r2SCAN meta-GGA run on rock-salt AgCl [#225] finished: crystal density = 5.58 g/cm3, decomposition energy ΔEd (compound minus competing phases) = -51 meV per atom, crystal binding energy relative to isolated atoms = 2.73 eV per atom; vs measured: density = 5.55 g/cm³ (halite type, X-ray density), cohesive energy = 545 kJ/mol (heats of formation)
r2SCAN+rVV10 run on delta-MoN [#186] finished: crystal density = 9.15 g/cm3, decomposition energy ΔEd (compound minus competing phases) = 22 meV per atom, crystal binding energy relative to isolated atoms = 5.99 eV per atom, density of states at the Fermi energy = 0.33 per eV per atom; vs measured: MoN (hexagonal): density = 9.2 g/cm³ (298 K)
r2SCAN+rVV10 run on SrRh2Sb2 [#139] finished: crystal density = 7.93 g/cm3, decomposition energy ΔEd (compound minus competing phases) = 31 meV per atom, crystal binding energy relative to isolated atoms = 4.57 eV per atom, density of states at the Fermi energy = 0.59 per eV per atom
r2SCAN meta-GGA run on CsCl-type PdAl finished: crystal density = 7.80 g/cm3, crystal binding energy relative to isolated atoms = 4.74 eV per atom, density of states at the Fermi energy = 0.297 per eV per atom; vs measured: density = 7.812 g/cm³ (cubic, phase stable above 1128 K, X-ray)
r2SCAN meta-GGA run on KAlPH [P3m1] finished: crystal density = 2.02 g/cm3, decomposition energy ΔEd (compound minus competing phases) = 8 meV per atom, crystal binding energy relative to isolated atoms = 3.16 eV per atom
r2SCAN meta-GGA run on AcRh3B [#221] finished: crystal density = 11.25 g/cm3, decomposition energy ΔEd (compound minus competing phases) = -22 meV per atom, crystal binding energy relative to isolated atoms = 5.85 eV per atom, density of states at the Fermi energy = 0.53 per eV per atom
r2SCAN+rVV10 run on TlCl3 [#58] finished: crystal density = 4.91 g/cm3, decomposition energy ΔEd (compound minus competing phases) = 25 meV per atom, crystal binding energy relative to isolated atoms = 2.49 eV per atom; vs measured: TlCl3 (C2/m): density = 4.7 g/cm³ (298 K), cohesive energy = 2.23 eV per atom (heats of formation)
DFT (PBEsol) run on SrAlSi [#194] finished: crystal density = 3.27 g/cm3, density of states at the Fermi energy = 0.43 per eV per atom
r2SCAN meta-GGA run on LaIrSn [#189] finished: crystal density = 10.80 g/cm3, decomposition energy ΔEd (compound minus competing phases) = -57 meV per atom, crystal binding energy relative to isolated atoms = 5.63 eV per atom, density of states at the Fermi energy = 0.68 per eV per atom
r2SCAN+rVV10 run on beta-BaZn2As2 finished: crystal density = 6.13 g/cm3, decomposition energy ΔEd (compound minus competing phases) = 27 meV per atom, crystal binding energy relative to isolated atoms = 3.16 eV per atom
r2SCAN meta-GGA run on CdGeS3 [Cc] finished: crystal density = 4.02 g/cm3, decomposition energy ΔEd (compound minus competing phases) = 35 meV per atom, crystal binding energy relative to isolated atoms = 3.30 eV per atom
r2SCAN meta-GGA run on BaCaSi [Pnma] finished: crystal density = 3.44 g/cm3, decomposition energy ΔEd (compound minus competing phases) = -39 meV per atom, crystal binding energy relative to isolated atoms = 3.46 eV per atom
r2SCAN meta-GGA run on NaMgF3 [Pnma] finished: crystal density = 3.12 g/cm3, decomposition energy ΔEd (compound minus competing phases) = -24 meV per atom, crystal binding energy relative to isolated atoms = 4.60 eV per atom; vs measured: density = 3.058 g/cm³ (neighborite, perovskite type, Pcmn, X-ray density)
vdW-DF3-opt2 run on Bi2InS4Cl [#12] finished: crystal density = 6.23 g/cm3, decomposition energy ΔEd (compound minus competing phases) = -22 meV per atom
DFT (PBE) run on BaSc3Sb2 [#129] finished: crystal density = 4.71 g/cm3, decomposition energy ΔEd (compound minus competing phases) = 82 meV per atom, crystal binding energy relative to isolated atoms = 4.01 eV per atom, density of states at the Fermi energy = 0.87 per eV per atom
r2SCAN+rVV10 run on Cu3PS4 [P63mc] finished: crystal density = 4.29 g/cm3, decomposition energy ΔEd (compound minus competing phases) = 17 meV per atom, crystal binding energy relative to isolated atoms = 3.89 eV per atom